First-principles data

Task: estimate the SevenNet-0+D3(BJ) (machine-learned potential) result for monoclinic Sr₃Ca₃GeO₈ (C2/m).
Answer: volume 15.4 Å³ per atom